First-principles data

formula; space group; system; method; remark; result; experiment
SrAg₂ZrSn₂; R3m, no. 160; -; MACE-MPA-0 (machine-learned potential); -; volume 26.0 Å^3/atom; -
rhombohedral V₂O₃; -; -3% biaxial strain in (101̄0), no Poisson relaxation; DFT-r2SCAN; doubtful: the cells may be in different spin or electronic states, so their differences needn't come from the stated change; "density of states within about 0.2 eV of the Fermi energy 0.269 states/eV per atom; spin polarization P close to the Fermi level 34.62 %; maximum local spin moment 1.100 Bohr magnetons"; unstrained V2O3 (R-3c): ordered moment = 1.2 μB (for V)